compound  symmetry  method  mean distance from the Ru site to its 12 nearest neighbours [Å]
monoclinic Fe2RuNi  P2/m  DFT (PBEsol)  2.529
monoclinic RuCu3  C2/m  DFT (PBEsol)  2.576